With GGA-PBEsol, we obtain for cubic Mg2Sn (remark: doubtful) a mean density of states in a window of roughly ±0.2 eV centred on EF of 0.083 states/eV per atom. With r²SCAN, we obtain for TiNbCN (space group R3m) (on the lattice of CrNbCN) a mean density of states in a window of roughly ±0.2 eV centred on EF of 0.341 states/eV per atom. Calculations on VMoN2 (space group P-6m2) with r²SCAN yield a mean density of states in a window of roughly ±0.2 eV centred on EF of 0.480 states/eV per atom and a mean Fermi velocity ⟨vF⟩ of 4.204 10⁵ m/s. Calculations on fcc Ir (space group Fm-3m) with rSCAN yield a mean density of states in a window of roughly ±0.2 eV centred on EF of 0.896 states/eV per atom and a mean Fermi velocity ⟨vF⟩ of 8.077 10⁵ m/s. Calculations on GeTa2C2Sn (space group P3m1) (+0.5% biaxial strain in the (0001) plane) with r²SCAN yield a mean density of states in a window of roughly ±0.2 eV centred on EF of 0.488 states/eV per atom. With GGA-PBEsol, we obtain for an atomically thin sheet of Fe2AsCl a mean density of states in a window of roughly ±0.2 eV centred on EF of 0.469 states/eV per atom, a spin polarization P close to the Fermi level of 38.68 % and a highest spin magnetic moment among all atomic sites of 2.318 Bohr magnetons. Calculations on CuZn3O4 (space group P3m1) (on the lattice of CdZn3O4) with GGA-PBE yield a mean density of states in a window of roughly ±0.2 eV centred on EF of 0.458 states/eV per atom, a spin polarization P close to the Fermi level of -45.87 % and a highest spin magnetic moment among all atomic sites of 0.331 Bohr magnetons. With GGA-PBE, we obtain for FeCoB2 (space group Pmn21) (+0.75% biaxial strain in the (001) plane) a mean density of states in a window of roughly ±0.2 eV centred on EF of 0.600 states/eV per atom, a spin polarization P close to the Fermi level of -66.26 %, a highest spin magnetic moment among all atomic sites of 1.276 Bohr magnetons, a strain energy of 1.272 meV per atom and a mean in-plane stress (negative in compression) of 3.579 GPa.